{"formula": "monoclinic ZnGaInO4", "sg": "#10", "case": "oxygen self-interstitial, Ga and Zn ordered in rows, charge -2, atom: Zn with 6 O at 2.01 to 2.38 Å, 2.1 Å from the defect", "xc": "r2SCAN", "ground-state partial charge on zinc from Bader analysis [e]": 1.36, "shift in the QTAIM atomic charge of Zn from its value in the defect-free crystal [e]": 0.03}